| Crystal | Case | Method | Remark | Result |
|---|---|---|---|---|
| SiHCl3 adsorbed on amorphous SiO2 with 4.1 OH per nm² | coverage 0.69 per nm², intact | r²SCAN+rVV10 | one small patch, and a learned potential made the glass; the surface is metastable, as it has a lower form | deformation energy of the surface 0.01 eV; deformation energy of the adsorbate 0.01 eV; interaction energy of the strained adsorbate and surface in the distortion/interaction analysis -0.65 eV; non-local van der Waals contribution to the adsorption energy -0.39 eV; change in zero-point energy upon adsorption 0.01 eV; harmonic wavenumber of the highest-frequency adsorbate mode 2325 cm-1 |
| Mg(EtCp)2 adsorbed on hydroxylated α-Al2O3(0001), with 15.3 bridging OH per nm² | coverage 0.73 per nm², intact | r²SCAN+rVV10 | partly dissociated, with a bond stretched by over 18% | deformation energy of the surface 1.52 eV; deformation energy of the adsorbate 3.66 eV; interaction energy of the strained adsorbate and surface in the distortion/interaction analysis -6.41 eV; non-local van der Waals contribution to the adsorption energy -0.82 eV |
| H$_2$O on Si(111) terminated by one H atom per surface Si atom | coverage 0.87 per nm², intact | r²SCAN+rVV10 | - | deformation energy of the surface 0.01 eV; deformation energy of the adsorbate 0.00 eV; interaction energy of the strained adsorbate and surface in the distortion/interaction analysis -0.12 eV; non-local van der Waals contribution to the adsorption energy -0.06 eV; change in zero-point energy upon adsorption 0.03 eV; harmonic wavenumber of the highest-frequency adsorbate mode 3877 cm-1 |
| BuOH adsorbed on TiN(111), with a full layer of NH in the places of the next N | coverage 1.08 per nm², intact | r²SCAN+rVV10 | an idealized termination | deformation energy of the surface 0.07 eV; deformation energy of the adsorbate 0.02 eV; interaction energy of the strained adsorbate and surface in the distortion/interaction analysis -0.74 eV; non-local van der Waals contribution to the adsorption energy -0.36 eV |
| Hf(NMe2)4 adsorbed on hydroxylated monoclinic HfO2(001), with 7.6 bridging OH per nm² | coverage 0.95 per nm², intact | r²SCAN+rVV10 | at best metastable, as a reacted form is lower in r2SCAN+rVV10 | deformation energy of the surface 1.58 eV; deformation energy of the adsorbate 2.75 eV; interaction energy of the strained adsorbate and surface in the distortion/interaction analysis -6.72 eV; non-local van der Waals contribution to the adsorption energy -1.23 eV |
| acetylacetone (enol) adsorbed on bare Pt(111) | coverage 0.94 per nm², intact | r²SCAN+rVV10 | - | deformation energy of the surface 0.25 eV; deformation energy of the adsorbate 1.75 eV; interaction energy of the strained adsorbate and surface in the distortion/interaction analysis -3.52 eV; non-local van der Waals contribution to the adsorption energy -0.73 eV |
| CO on the Ge(100)-(2×1):H surface, one H on every dimer atom | coverage 0.78 per nm², intact | r²SCAN+rVV10 | - | deformation energy of the surface 0.00 eV; deformation energy of the adsorbate 0.00 eV; interaction energy of the strained adsorbate and surface in the distortion/interaction analysis -0.17 eV; non-local van der Waals contribution to the adsorption energy -0.11 eV; change in zero-point energy upon adsorption 0.02 eV; harmonic wavenumber of the highest-frequency adsorbate mode 2179 cm-1 |
| C$_2$H$_6$ adsorbate on the (110) face of fluorinated rutile TiO$_2$, 5.2 terminal F/nm² and 5.2 bridging F/nm² | coverage 0.87 per nm², intact | r²SCAN+rVV10 | the surface is metastable, as it has a lower form | deformation energy of the surface 0.00 eV; deformation energy of the adsorbate 0.00 eV; interaction energy of the strained adsorbate and surface in the distortion/interaction analysis -0.21 eV; non-local van der Waals contribution to the adsorption energy -0.16 eV |